monoclinic Co$_2$SbAsS$_2$ (space group No. 4) was studied in PBE (remark: doubtful: it includes the strain energy of another functional's geometry), where its energy relative to the composition-weighted average of CoSbS and CoAsS in their P213 forms equals 23.69 meV per atom.